DFT results

Q: What does HSE06 give for triclinic BrCl$_{3}$O$_{4}$Pb$_{4}$Sr$_{2}$ (P1, #1) (remark: doubtful: it includes the strain energy of another functional's geometry)?
A: The formation energy referenced to the C2/m phases of SrPb$_{2}$O$_{2}$Cl$_{2}$ and SrPb$_{2}$O$_{2}$Br$_{2}$ is 1.003 meV per atom.